DFT results

adsorbate-free Mo(110), surface Mo atom (bonded to 10 Mo, and to Hf of the adsorbate; 0.1 Å above the adsorbate-free surface's top heavy atom) beside intact adsorbed HfCp2Me2, adsorbate coverage of 0.89 per nm² by r2SCAN ΔSCF on r2SCAN+rVV10 geometries (remark: its lab check passed, but had no case like this; partly dissociated, with a bond stretched by over 18%; at best metastable, as a reacted form is lower) => molybdenum 3d5/2 electron binding energy below the Fermi level after calibration against a single experimental peak 227.76 eV, XPS chemical shift of Mo 3d5/2 from the substrate component -0.13 eV, initial-state contribution to the Mo 3d5/2 core-level shift relative to the substrate peak 0.00 eV, Mo 3d5/2 final-state shift vs. the substrate line -0.13 eV